First-principles data

rev-vdW-DF2 gives an ordered monolayer of the sulfonic acid C18H38O3S (R-SO3H → RSO3* + ½ H2, R = octadecyl) on bare Mo(110) (4.77 molecules per nm², 1 per cell) (remark: this kind of calculation missed its lab check; such changes were mostly too negative) a change in work function on coating of -3.07 eV.
r2SCAN meta-GGA gives (H2)_i in amorphous In–Ga–Zn–O (In:Ga:Zn = 5:1:6) (mean over sites beside voids) (remark: a learned potential made the glass; not checked against measurements) a lowest single-hop barrier (charge 0, from H2 to one H on metal and a hydroxyl) of 0.42 eV and a lowest single-hop barrier (charge 0, H2 moves to another place) of 1.05 eV.
r2SCAN meta-GGA gives an O atom (neighbours Ga at 1.79 Å (which has 3 O), Ga at 1.88 Å (5 O), In at 2.26 Å (6 O); 3.21 Å from the defect) at an O vacancy (charge +1; the missing O was bonded to 2 Ga and 2 Zn; nearest metals Ga at 1.8 Å, Zn at 2.0 Å, Zn at 2.3 Å, Ga at 2.4 Å and Ga at 3.6 Å) in InGaZnO4 quenched into the amorphous state at 3 K ps⁻¹ (remark: a learned potential made the glass; this form is never the stable one in HSE06) a net s spin on the atom (in its PAW sphere) of 0.006 electrons and a net p spin on the atom (in its PAW sphere) of 0.048 electrons.
rev-vdW-DF2//r2SCAN+rVV10 gives the etch step (*O)3Ti(OH) + HF(g) + H2O(g) → (*O)3TiF + H2O(g) + H2O(g) (HF replacing OH, with H2O as the proton's relay; Ti in place of the reacting Si atom) on (101) surface of α-cristobalite SiO2 with a single-silanol density of 4.9 nm⁻² (1.63 nm² cell) (remark: not checked against measurements; a lower adsorbed state, with the proton already passed, may exist) a co-adsorption energy of both molecules before reaction (negative if bound) of -1.39 eV.
PBEsol on rescaled r2SCAN geometries predicts that cleavage through a sheet of Ti on Si sites in the (111) plane of Si (Fd-3m) (1.95 Ti per nm² or 1 per 4 primitive cells of the plane, neutral cell, cut between atomic planes 2.36 Å apart) (remark: not checked against measurements; may be of another magnetic state) has a change in the rigid work of separation per Ti atom (from the pure crystal's) of -0.79 eV, a peak traction (in rigid separation, estimated at r2SCAN's peak opening) of 19.8 GPa and a relative change in the peak traction (from the pure crystal's, estimated at r2SCAN's peak opening) of -7.5 %.
DFT (PBEsol) gives a rutile-type TiO2–HfO2 superlattice with (001) interfaces (3 and 3 cation planes in turn, stress-free, space group Pm, the ideal rutile cell's axes a ≤ b) (remark: not checked against measurements; functionals give different space groups; the cell is polar, so this may be a frozen ferroelectric's response; undoped rutile TiO2 comes out much too soft) an ionic polarization from formal charges of 10.0 μC/cm².
HSE06 on r2SCAN geometries gives an O atom (bonded to 2 Ga and 2 Zn; 3.19 Å from the defect) at an O vacancy (charge +2; the missing O was bonded to 1 Ga and 2 Zn; nearest metals Ga at 1.9 Å, Zn at 2.9 Å, Ga at 2.9 Å, Zn at 3.0 Å and Zn at 3.1 Å) in Ga-Zn-O in the amorphous phase (Ga:Zn at. ratio 2:1) (remark: such values missed their lab check; a learned potential made the glass) a quadrupole coupling C_Q of ¹⁷O of -2.77 MHz.
RPBE//rev-vdW-DF2 predicts that the reaction CH3OH* → CH3* + OH* on Ir(111) precovered with 13.6 F per nm² (1.03 nm² cell) (remark: only an estimate, as no saddle converged) has an activation barrier from the adsorbed reactant of 1.64 eV, a reverse activation barrier from the separately adsorbed products of 0.74 eV and an energy of the transition state less that on the clean surface, both relative to the gas of -1.50 eV.